First-principles data

polar orthorhombic (Pca21) Hf0.5Zr0.5O2 with La on 3.12% of the cation sites and Ta on 3.12% of the cation sites, stress-free, one quasi-random Hf15Zr15LaTaO64 cell by LDA → mean static permittivity (at fixed strain) 23.6, static permittivity along the long axis a (at fixed strain) 20.8, static permittivity along b (at fixed strain) 26.0, static permittivity along the polar axis c (at fixed strain) 24.0
product-side complex on the gas-phase ligand-exchange pathway from NbCl5 + AlH3 to NbHCl4 + AlH2Cl, singlet spin state by PBE0-D3(BJ)//ωB97X-D3(BJ) (remark: not checked against measurements) → enthalpy at 298 K relative to the separated reactants -173.6 kJ/mol
platinum adatom on free-standing single-layer 1T-PtSe2 by dielectric-dependent range-separated hybrid r2SCAN (remark: such values missed their lab check) → transition level above valence band (+1/0) 0.67 eV, transition level below conduction band (+1/0) 1.80 eV, transition level relative to the vacuum level (+1/0) -5.77 eV, transition level above valence band (0/-1) 2.05 eV, transition level below conduction band (0/-1) 0.42 eV, transition level relative to the vacuum level (0/-1) -4.39 eV
amorphous Ga-Zn-O with Ga:Zn = 2:1, O atom (bonded to 2 Ga and 2 Zn at 1.86 to 2.11 Å), pristine, quenched model 2 by LAK on r2SCAN geometries (remark: such values missed their lab check; a learned potential made the glass) → quadrupole coupling C_Q of ¹⁷O 3.33 MHz
amorphous multicomponent oxide with In, Ga and Zn cations in a mole ratio of 5:1:3, O atom (bonded to 3 In and 1 Zn; 3.74 Å from the defect) at interstitial H (charge -1; as H on metal; nearest metals Zn at 1.7 Å, In at 2.0 Å, In at 3.0 Å, Zn at 3.1 Å and In at 3.5 Å) by r²SCAN (remark: not checked against measurements; a learned potential made the glass; usually not the lowest form at this charge; without the cell's charged background, about 0.2 eV higher per unit of positive charge; with the core hole its sign may differ) → initial-state O 1s binding-energy shift (relative to its element's mean in the defect-free film) 0.01 eV, initial-state O 1s binding-energy shift (relative to the same atom without the defect) -0.08 eV
Al-terminated L12 Al3Sc(110) with a flat, clean surface, p(1×1) cell by r²SCAN → relaxation of the top interlayer spacing (negative if it contracts) -10.5 %
self-trapped holes (a peroxide at charge +2) in amorphous In-Ga oxide (In:Ga = 3:1), on atoms within a few Å of an O site at the top of the valence band, originally bonded to Ga at 2.03 Å, In at 2.08 Å, In at 2.08 Å by HISS (remark: a learned potential made the glass; not checked against measurements, and a related check on crystals missed; one site in one model) → transition level below conduction band (+2/0) 1.58 eV, transition level above valence band (+2/0) 1.61 eV
clean tungsten (110) surface, reaction Ru(tmm)(CO)3 → Ru(tmm)(CO)2* + CO* (Ru(tmm)(CO)3 = tricarbonyl(trimethylenemethane)ruthenium), 1.13 nm² surface unit cell by rev-vdW-DF2//r2SCAN+rVV10 (remark: r2SCAN+rVV10 missed its lab check on barriers; the adsorbed molecule has a nearly broken bond) → activation barrier (from the adsorbed state) 0.41 eV